* AlBiTe₃ [P2₁/m, No. 11]: PET-OMat-S (machine-learned potential) K_0 14 GPa
* Ti3MoRh2 [P-3m1]: PET-OMat-S (machine-learned potential) K_0 185 GPa